Calculated properties

Compound  Case  Theory  Mean Born effective charge on Y atoms [e]  Mean Born effective charge on Hf atoms [e]  Mean Born effective charge on O atoms [e]  Mean Born effective charge on F atoms [e]
HfO₂:(Y,F) in the polar Pca2₁ phase, 3.12% cation-site Y and 1.56% anion-site F  stress-free, one quasi-random Hf31YO63F cell  r²SCAN+rVV10  3.98  5.19  -2.59  -1.55